Cs2TiF6 (110) [Fm-3m, no. 225], 9.5 Å film by r2SCAN+D3(BJ)-ATM+SOC -> ionization potential 8.69 eV
NaLiCuF6 (11-20) [P312, no. 149], 5.0 Å film by DFT (r2SCAN) -> specific surface energy 0.44 J/m²
KCdAs (100) [P4/nmm, no. 129], 11.3 Å film by DFT-PBEsol -> E_vac − E_CBM 3.20 eV
RbNbCl6 (11-20) [R-3m, no. 166], 19.2 Å film by hybrid DFT (HSE06) -> theoretical Eg^dir 3.302 eV